reaction Al(C2H5)2(acac)* → Al(C2H5)(acac)* + C2H5* on Al/Cu-terminated η2-CuAl(001) (axes b < c < a), acac: acetylacetonate; rev-vdW-DF2 (remark: this method missed its lab check; the saddle has no imaginary mode on a rigid slab); forward activation barrier from the adsorbed reactant: 0.52 eV; apparent activation barrier, referenced to the gas-phase reactant: -1.77 eV
diamond(110) otherwise covered with H, reaction CH3* → CH2* + H* (decomposition of an adsorbed fragment; the group's H moves to a surface C atom that is bonded to its site) at two bonded surface atoms (C-CH3 and bare C), in-plane supercell area of 1.07 nm²; transition-state theory on r2SCAN+rVV10 (remark: this method missed its lab check on barriers); log₁₀[k(700 °C)/s⁻¹] for the barrier-crossing step: 5.0; log₁₀[k(900 °C)/s⁻¹] for the barrier-crossing step: 6.4; log₁₀[k(1100 °C)/s⁻¹] for the barrier-crossing step: 7.4
O interstitial near the amorphous Al2O3/amorphous In3GaZn2O8 interface, d = 7.3 Å from interface 2 (a-In3GaZn2O8 side), In_1O_1Zn_1 neighbour shell at q = +2, In_2Zn_2 at q = -2; DFT (r2SCAN) (remark: one site in one model; not converged with the cell's size; the same calculation in HSE06 missed its lab check); spacing of the (q/q−1) and (q+1/q) charge transition levels, U_eff = ε(q/q−1) − ε(q+1/q), at q = +1: 0.34 eV
H-modified W(110) (21.2 H nm⁻² added to the bare surface), recoil ejection of WH from the surface, recoil of 10.95 eV along the outward normal given to the entire WH group with the ligands it shares with neighbours, 10 W–W, 3 W–H and 1 H–W bonds to the surface, W 1.21 Å beneath the top atom, cell area 0.85 nm², 0 K, one trajectory, leaving fragment counted as the kicked atoms and ligands that stayed on, excluding any that detached; r2SCAN molecular dynamics; kinetic energy associated with the fragment's normal velocity at 16.19 fs: 9.43 eV; kinetic energy associated with the fragment's normal velocity at 33.79 fs: 7.71 eV; kinetic energy associated with the fragment's normal velocity at 51.39 fs: 6.13 eV; kinetic energy associated with the fragment's normal velocity at 73.39 fs: 4.44 eV; kinetic energy associated with the fragment's normal velocity at 97.59 fs: 2.74 eV; kinetic energy associated with the fragment's normal velocity at 134.99 fs: 1.02 eV